DFT results

According to PBEsol (partly with r2SCAN force constants) + T-matrix, O on C's site in 4H-SiC (space group P63mc) (4H polytype, hexagonal (h) C site, neutral, O relaxed off the site) (remark: not checked against measurements; from a small supercell, whose images affect the defect strongly) has a lowest resonance frequency in phonon scattering from the phase shifts, including broad resonances of 4.7 THz.